Simulation summary

compound; case; functional; migration barrier (within the (1 1 1) plane) [eV]
fluorite-type calcium fluoride; interstitial bromine (Brᵢ) diffusion, singly negative; HSE; 0.29